Calculated properties

compound	symmetry	system	theory	remark	result
yttrium gallium aluminum nitride (Y₆GaAlN₈)	No. 12	-	PBEsol	-	directionally averaged hole effective mass (harmonic mean) 0.452 mₑ; G_VRH 87.93 GPa; VRH Young's modulus 226.7 GPa
Mg₂HgS₂Se	No. 44	-	PW91	-	directionally averaged hole effective mass (harmonic mean) 0.891 mₑ
rhombohedral Al4C3	R-3m	+3% biaxial strain in the (0001) plane, other dimensions held	PBEsol	-	directionally averaged hole effective mass (harmonic mean) 0.684 mₑ; E(ε) − E(0) 26.67 meV per atom; mean biaxial stress (tension positive) 11.60 GPa
cadmium magnesium tin oxide (CdMgSn₂O₆)	No. 146	+2.4% biaxial (112̄0) strain at constant perpendicular cell length	r2SCAN+D3(BJ)	-	directionally averaged hole effective mass (harmonic mean) 2.391 mₑ
potassium bismuth zirconium oxide (KBiZr₂O₆)	No. 12	+1.5% biaxial (010) strain at constant perpendicular cell length	PBE	-	directionally averaged hole effective mass (harmonic mean) 0.696 mₑ; E(ε) − E(0) 4.883 meV per atom; mean biaxial stress (tension positive) 2.695 GPa
rock-salt BaS	-	-	WC	-	directionally averaged hole effective mass (harmonic mean) 0.528 mₑ
barium zirconium titanium oxide (Ba₂ZrTiO₆)	No. 25	strained +0.75% in shear between [001] and [100]	PBE	doubtful: the cells may differ in a second way, such as a distortion that only some of them made, so their differences needn't come from the stated change	directionally averaged hole effective mass (harmonic mean) 1.299 mₑ; E(ε) − E(0) -5.281 meV per atom; shear stress component 0.059 GPa
hafnium platinum sulfide (HfPtS₄)	No. 10	+1.5% biaxial strain parallel to (100)	rev-vdW-DF2	doubtful	directionally averaged hole effective mass (harmonic mean) 0.770 mₑ